{"compound": "the aqueous cleavage of the Ge-H bond of Ge(SiH3)3-H (a cluster model of SiGe) by OH⁻ with N(CH3)4⁺", "system": "3 further explicit waters, etchant at 1 mol/L, its parts already together, direct path with no adduct", "method": "B3LYP-D4/C-PCM", "remark": "this method missed its lab check; rough, as its top isn't a saddle; ωB97M-V's barriers for Ge and SiGe are far above those from measured etch rates", "free energy rise between the two structures that determine the ωB97M-V barrier (25 °C) [kJ mol⁻¹]": 139.5}